Calculated properties

Task: estimate the transition-state theory on r2SCAN+rVV10 result for the reaction Hf(NMe2)4 → HfC8H24N4(H)* (in which the surface's O-H bond parts, with what it took from the surface in brackets; Hf(NMe2)4 = tetrakis(dimethylamido)hafnium) at a full inhibitor layer of methoxytrimethylsilane (bound by SiMe3(OMe) + H* → SiC3H9* + CH4O; 2.5 per nm²), less one molecule per cell, on amorphous HfO2 with 6.7 OH per nm² (1.19 nm² cell, gas at 10 Pa) (remark: not checked against measurements; from a constrained structure, not a true saddle; one patch of a glass that a learned potential made; the product can fall back, so it assumes a further step that takes 1 s; with estimated vibrations).
Answer: lg(r<sub>net</sub> / s⁻¹) per site, competing pathways excluded, T = 150 °C -6.9, lg(r<sub>net</sub> / s⁻¹) per site, competing pathways excluded, T = 250 °C -9.5 and lg(r<sub>net</sub> / s⁻¹) per site, competing pathways excluded, T = 350 °C -11.3

Q: What does transition-state theory on ωB97M-V//r2SCAN+rVV10 give for the reaction O-H* + Ru(tmm)(CO)3 → O-Ru(CO)3(tmm·H)* (Ru(tmm)(CO)3 = tricarbonyl(trimethylenemethane)ruthenium) at a full inhibitor layer of butyl(dimethylamino)dimethylsilane (bound by SiMe2(nBu)(NMe2) + H* → SiC6H15* + C2H7N; 2.1 per nm²), less one molecule per cell, on amorphous SiO<sub>2</sub> with 4.1×10¹⁴ OH/cm² (1.45 nm² cell, gas at 10 Pa) (remark: not checked against measurements; from a constrained structure, not a true saddle; one patch of a glass that a learned potential made; the product can fall back, so it assumes a further step that takes 1 s; the slab has a lower form; with estimated vibrations)?
A: The lg(r<sub>net</sub> / s⁻¹) per site, competing pathways excluded, T = 150 °C is -10.3, the lg(r<sub>net</sub> / s⁻¹) per site, competing pathways excluded, T = 250 °C is -8.7 and the lg(r<sub>net</sub> / s⁻¹) per site, competing pathways excluded, T = 350 °C is -8.9.

Task: estimate the transition-state theory on optB88-vdW//r2SCAN+rVV10 result for the reaction RuO4 → RuO3* + O* at a full inhibitor layer of diethyl sulfide (bound by Et2S → C4H9S* + ½ H2; 2.7 per nm²) on Cu (111), bare (1.48 nm² cell, gas at 10 Pa) (remark: not checked against measurements; from a constrained structure, not a true saddle; the inhibitors move aside, over an unknown barrier; the product can fall back, so it assumes a further step that takes 1 s; with estimated vibrations).
Answer: lg(r<sub>net</sub> / s⁻¹) per site, competing pathways excluded, T = 150 °C -7.0, lg(r<sub>net</sub> / s⁻¹) per site, competing pathways excluded, T = 250 °C -5.5 and lg(r<sub>net</sub> / s⁻¹) per site, competing pathways excluded, T = 350 °C -4.5

Q: What does transition-state theory on rev-vdW-DF2//r2SCAN+rVV10 give for the reaction Hf(OiPr)4 → C12H27HfO4* + H* (by C-H scission; Hf(OiPr)4 = tetraisopropoxohafnium) at a full inhibitor layer of (dimethylamino)trimethylsilane (bound by SiMe3(NMe2) → SiC5H14N* + ½ H2; 1.9 per nm²) on Ru (0001), bare (1.57 nm² cell, gas at 10 Pa) (remark: not checked against measurements; an unconfirmed saddle; assumes that the H is carried off; the inhibitors move aside, over an unknown barrier; with estimated vibrations)?
A: The lg(r<sub>net</sub> / s⁻¹) per site, competing pathways excluded, T = 150 °C is -5.4, the lg(r<sub>net</sub> / s⁻¹) per site, competing pathways excluded, T = 250 °C is -5.3 and the lg(r<sub>net</sub> / s⁻¹) per site, competing pathways excluded, T = 350 °C is -5.2.

Task: estimate the transition-state theory on HSE06-D3(BJ)//r2SCAN+rVV10 result for the reaction N-H* + Ru(EtCp)2 → N-Ru(EtCp)* + EtCpH (Ru(EtCp)2 = bis(ethylcyclopentadienyl)ruthenium) at a full inhibitor layer of benzotriazole (bound by benzotriazole + NH2* → C6H4N3* + NH3; 3.4 per nm²) on NH<sub>2</sub>/NH-terminated amorphous Si<sub>3</sub>N<sub>4</sub> (4.3 NH<sub>2</sub>/nm², 4.3 NH/nm²) (1.16 nm² cell, gas at 10 Pa) (remark: not checked against measurements; a structure isn't fully relaxed; from a constrained structure, not a true saddle; its edge-sharing tetrahedra may be unusually reactive; one patch of a glass that a learned potential made; the final products' energy is unknown; the slab has a lower form; with estimated vibrations).
Answer: lg(r<sub>net</sub> / s⁻¹) per site, competing pathways excluded, T = 150 °C -73.1, lg(r<sub>net</sub> / s⁻¹) per site, competing pathways excluded, T = 250 °C -59.4 and lg(r<sub>net</sub> / s⁻¹) per site, competing pathways excluded, T = 350 °C -50.1

Q: What does transition-state theory on r2SCAN+rVV10 give for the reaction Ru(tmm)(CO)3 → C7H5O3Ru* + H* (by C-H scission; Ru(tmm)(CO)3 = tricarbonyl(trimethylenemethane)ruthenium) at a full inhibitor layer of (dimethylamino)trimethylsilane (bound by SiMe3(NMe2) → SiC5H14N* + ½ H2; 2.0 per nm²), less one molecule per cell, on bare W(110) (1.48 nm² cell, gas at 10 Pa) (remark: not checked against measurements; with estimated vibrations)?
A: The lg(r<sub>net</sub> / s⁻¹) per site, competing pathways excluded, T = 150 °C is 4.2, the lg(r<sub>net</sub> / s⁻¹) per site, competing pathways excluded, T = 250 °C is 4.2 and the lg(r<sub>net</sub> / s⁻¹) per site, competing pathways excluded, T = 350 °C is 4.1.

Q: What does transition-state theory on optB88-vdW//r2SCAN+rVV10 give for the reaction O-H* + Hf(NMe2)4 → O-Hf(NMe2)3* + HNMe2 (Hf(NMe2)4 = tetrakis(dimethylamido)hafnium) at a full inhibitor layer of bis(dimethylamino)dimethylsilane (bound by SiMe2(NMe2)2 + H* → SiC4H12N* + C2H7N; 1.8 per nm²), less one molecule per cell, on amorphous Al<sub>2</sub>O<sub>3</sub> with 7.2×10¹⁴ OH/cm² (1.11 nm² cell, gas at 10 Pa) (remark: not checked against measurements; crowded by its periodic images; one patch of a glass that a learned potential made; other bonds change too; the slab has a lower form; with estimated vibrations)?
A: The lg(r<sub>net</sub> / s⁻¹) per site, competing pathways excluded, T = 150 °C is 4.1, the lg(r<sub>net</sub> / s⁻¹) per site, competing pathways excluded, T = 250 °C is 4.1 and the lg(r<sub>net</sub> / s⁻¹) per site, competing pathways excluded, T = 350 °C is 4.0.

Q: What does transition-state theory on r2SCAN+rVV10 give for the reaction Ru(EtCp)(dmpd) → Ru(dmpd)* + EtCp* (Ru(EtCp)(dmpd) = (2,4-dimethylpentadienyl)(ethylcyclopentadienyl)ruthenium) at a full inhibitor layer of butylphosphonic acid (bound by BuPO3H2 → PC4H10O3* + ½ H2; 5.6 per nm²) on bare TiN(100) slab (1.78 nm² cell, gas at 10 Pa) (remark: not checked against measurements; a surface atom is drawn up, over an unknown barrier; from a constrained structure, not a true saddle; its electronic state is in doubt; the final products' energy is unknown; with estimated vibrations)?
A: The lg(r<sub>net</sub> / s⁻¹) per site, competing pathways excluded, T = 150 °C is -129.0, the lg(r<sub>net</sub> / s⁻¹) per site, competing pathways excluded, T = 250 °C is -104.6 and the lg(r<sub>net</sub> / s⁻¹) per site, competing pathways excluded, T = 350 °C is -88.0.

Q: What does transition-state theory on r2SCAN+rVV10 give for the reaction HfCl4 → HfCl3* + Cl* at a full inhibitor layer of trimethoxy(propyl)silane (bound by Si(nPr)(OMe)3 → SiC6H15O3* + ½ H2; 1.8 per nm²) on bare Pt(111) (1.67 nm² cell, gas at 10 Pa) (remark: not checked against measurements; from a constrained structure, not a true saddle; the product can fall back, so it assumes a further step that takes 1 s; the top may be a constrained point on the way into the layer; with estimated vibrations)?
A: The lg(r<sub>net</sub> / s⁻¹) per site, competing pathways excluded, T = 150 °C is -0.7, the lg(r<sub>net</sub> / s⁻¹) per site, competing pathways excluded, T = 250 °C is -0.8 and the lg(r<sub>net</sub> / s⁻¹) per site, competing pathways excluded, T = 350 °C is -2.3.

Q: What does transition-state theory on rev-vdW-DF2//r2SCAN+rVV10 give for the reaction [C4H10O3P]H* + HfCl4 → [C4H10O3P]HfCl3* + HCl at a full inhibitor layer of butylphosphonic acid (bound by BuPO3H2 + OH* → PC4H10O3* + H2O; 3.4 per nm²), less one molecule per cell, on amorphous TiO<sub>2</sub> with 4.1×10¹⁴ OH/cm² (1.46 nm² cell, gas at 10 Pa) (remark: not checked against measurements; an unconfirmed saddle; one patch of a glass that a learned potential made; the reference layer relaxed to a lower form; the separated products may be too high; with estimated vibrations)?
A: The lg(r<sub>net</sub> / s⁻¹) per site, competing pathways excluded, T = 150 °C is 4.1, the lg(r<sub>net</sub> / s⁻¹) per site, competing pathways excluded, T = 250 °C is 4.1 and the lg(r<sub>net</sub> / s⁻¹) per site, competing pathways excluded, T = 350 °C is 3.8.

Q: What does transition-state theory on ωB97M-V//r2SCAN+rVV10 give for the reaction O-H* + HfCp2Me2 → O-Hf(C5H5)Me2* + CpH (HfCp2Me2 = bis(cyclopentadienyl)dimethylhafnium) on monoclinic ZrO<sub>2</sub>(-111), hydroxylated (4.5 bridging OH per nm²) (1.33 nm² cell, gas at 10 Pa) (remark: r2SCAN+rVV10 missed its lab check on sticking probabilities; a lower path may exist; includes a rearrangement of the surface; with estimated vibrations)?
A: The lg(r<sub>net</sub> / s⁻¹) per site, competing pathways excluded, T = 150 °C is -0.4, the lg(r<sub>net</sub> / s⁻¹) per site, competing pathways excluded, T = 250 °C is -0.8, the lg(r<sub>net</sub> / s⁻¹) per site, competing pathways excluded, T = 350 °C is -1.0 and the lg(r<sub>net</sub> / s⁻¹) per site, competing pathways excluded, T = 450 °C is -1.1.

Q: What does transition-state theory on optB88-vdW//r2SCAN+rVV10 give for the reaction InMe3 → InMe2* + Me* (InMe3 = trimethylindium) at a full inhibitor layer of butanethiol (bound by BuSH → C4H9S* + ½ H2; 5.9 per nm²), less one molecule per cell, on Mo (110), bare (1.54 nm² cell, gas at 10 Pa) (remark: not checked against measurements; from a constrained structure, not a true saddle; other bonds change too; the inhibitors move aside, over an unknown barrier; the top may be a constrained point on the way into the layer; with estimated vibrations)?
A: The lg(r<sub>net</sub> / s⁻¹) per site, competing pathways excluded, T = 150 °C is -3.8, the lg(r<sub>net</sub> / s⁻¹) per site, competing pathways excluded, T = 250 °C is -3.3 and the lg(r<sub>net</sub> / s⁻¹) per site, competing pathways excluded, T = 350 °C is -3.8.